r²SCAN-D4//ωB97X-D3(BJ) run on protolytic elimination of HI from CuI + N₂H₄ to form Cu(NH₂NH) in the gas phase (remark: the same calculation in ωB97M-V missed its lab check on transition metals' reaction enthalpies) finished: Δ_rH(298 K) = 157.4 kJ/mol